## α-cristobalite SiO2(101) with 4.9 single silanols per nm², reaction O-SiHMe2* + O3 → O-SiMe2(OOOH)* (oxidant's insertion; following O-H* + SiH2Me2 → O-SiHMe2* + H2; the grafted Si is bonded to one O of the surface), 1.63 nm² cell
r2SCAN+rVV10 results
Bader atomic charge Q(Si) of the reacting atom in the transition-state structure: 2.95 e
Bader atomic charge Q(H) of the reacting atom in the transition-state structure: -0.41 e